Computed values

Al3Ti8O16 [P-4m2] (wavelength: 633, thickness: 10) was studied in r2SCAN, where its share of sunlight that a flat surface absorbs equals 73 %, its transmittance of daylight through a film 10 nm thick equals 68 %, its mean absorption of a small sphere in water from 400 to 700 nm equals 15.1 μm² per μm³, its mean absorption of a small sphere in water from 700 to 1350 nm equals 13.9 μm² per μm³ and its mean ε2 of the transitions between bands from 800 to 2500 nm equals 11.7.
cubic intermetallic TaMn$_{2}$ [Fd$\bar{3}$m] was studied in r2SCAN, where its share of sunlight that a flat surface absorbs equals 39 %, its transmittance of daylight through a film 10 nm thick equals 15 %, its plasmonic quality −ε1/ε2 at 633 nm equals 0.00, its reflectance at 633 nm equals 57 %, its mean ε2 of the transitions between bands from 800 to 2500 nm equals 49.6 and its mean absorption of a small sphere in water from 700 to 1350 nm equals 3.7 μm² per μm³.
rhombohedral palladium gallium vanadium oxide (Pd$_{2}$GaVO$_{4}$) [R$\bar{3}$m] was studied in r2SCAN, where its share of sunlight that a flat surface absorbs equals 60 %, its transmittance of daylight through a film 10 nm thick equals 59 %, its plasmonic quality −ε1/ε2 at 633 nm equals 0.00, its reflectance at 633 nm equals 30 %, its mean ε2 of the transitions between bands from 800 to 2500 nm equals 12.6 and its mean absorption of a small sphere in water from 700 to 1350 nm equals 12.9 μm² per μm³.
Within r2SCAN, rhombohedral Hf$_{4}$CN$_{3}$ [R$\bar{3}$m] is found to have a share of sunlight that a flat surface absorbs of 50 %, a transmittance of daylight through a film 10 nm thick of 44 %, a plasmonic quality −ε1/ε2 at 532 nm of 0.00 and a reflectance at 532 nm of 38 %.